DFT results

When RbAlSe2 [C2/c] is calculated with HSE06+BSE, the median of the optical transition energies is 6.320 eV.